Computed values

[transition-state theory on r²SCAN+rVV10] OH-terminated amorphous SiO2 (4.1 OH nm⁻²), RuO4 adsorbed on a full inhibitor layer of butylphosphonic acid (bound by BuPO3H2 + OH* → PC4H10O3* + H2O; 3.4 per nm²), 1.45 nm² slab cell, gas phase at 10 Pa (remark: not checked against measurements; one patch of a glass that a learned potential made; the slab has a lower form; with estimated vibrations): log10 of the equilibrium fractional coverage by the intact molecule, ignoring reactions (250 °C) = -6.4
[transition-state theory on r²SCAN+rVV10] bare W(110), H2 adsorbed on a full inhibitor layer of aniline (bound by aniline → C6H6N* + ½ H2; 2.0 per nm²), 1.48 nm² cell, gas at 10 Pa (remark: this method missed its lab check on layers' densities and losses; includes a rearrangement of the surface; the adsorbed molecule has a nearly broken bond): log10 of the equilibrium fractional coverage by the intact molecule, ignoring reactions (250 °C) = -6.6
[transition-state theory on HSE06-D3(BJ)//r²SCAN+rVV10] non-crystalline Si3N4 with 4.3 surface NH2 and 4.3 surface NH per square nanometer, tetrakis(dimethylamido)hafnium adsorbed on a full inhibitor layer of CF3COOH (bound by CF3COOH + NH2* → C2O2F3* + NH3; 3.4 per nm²), less one molecule per cell,, 1.16 nm² slab cell, gas phase at 10 Pa (remark: not checked against measurements; one patch of a glass that a learned potential made; the slab has a lower form; with estimated vibrations): log10 of the equilibrium fractional coverage by the intact molecule, ignoring reactions (250 °C) = -8.8
[transition-state theory on rev-vdW-DF2//r²SCAN+rVV10] clean (0001) facet of Ru, HfCl4 adsorbed on a full inhibitor layer of HCOOH (bound by HCOOH → CHO2* + ½ H2; 7.6 per nm²), 1.57 nm² slab cell, gas phase at 10 Pa (remark: not checked against measurements; with estimated vibrations): log10 of the equilibrium fractional coverage by the intact molecule, ignoring reactions (250 °C) = -7.3